Calculated properties

With PBEsol, we obtain for Au6AsPS6 (space group R3) a ρ of 8.559 g/cm3, an average nearest-neighbor distance of 2.272 Å, an a-axis length of 10.53 Å, a unit cell dimension c of 8.970 Å, a mean interatomic distance between phosphorus and its 3 nearest neighbouring atoms of 2.191 Å and a mean interatomic distance between arsenic and its 3 nearest neighbouring atoms of 2.338 Å.
With WC, we obtain for a Cu4TiS4(001) slab (space group I-42m) (5.2 Å film) an E_vac − E_CBM of 4.33 eV.